{"compound": "CaI2", "system": "sheet", "method": "DFT (PBEsol)", "electron affinity [eV]": 2.9}
{"compound": "InBiSnTe4", "system": "isolated sheet", "method": "DFT-LDA", "remark": "doubtful", "electron affinity [eV]": 4.7}
{"compound": "BiSbTe3", "system": "isolated sheet", "method": "rSCAN", "remark": "doubtful", "electron affinity [eV]": 3.9}
{"compound": "ZrHfSeS3O2", "system": "isolated sheet, -2% in-plane biaxial strain", "method": "DFT (PBE)", "remark": "doubtful", "electron affinity [eV]": 4.1}